DFT results

ordered In0.5Ga0.5Se0.5S0.25Te0.25 [Cm] by r2SCAN (remark: doubtful: it includes the strain energy of another functional's geometry) → enthalpy of mixing ΔH_mix from the Cm end members In2Ga2Se3Te and In2Ga2S3Te 10.02 meV per atom